{"formula": "Br/Nb(110) with 6.5 Br atoms nm⁻² adsorbed on the originally clean surface", "case": "A = 0.92 nm² per surface cell", "xc": "r²SCAN+rVV10", "remark": "from a provisional projection", "mean ICOHP of the intact Nb–Nb back bonds before modification, for surface Nb bonded to 1 Br of the added atoms [eV]": -2.13, "avg. ICOHP (Nb–Nb back bonds, intact), after modification, surface Nb bound to 1 added Br [eV]": -2.06}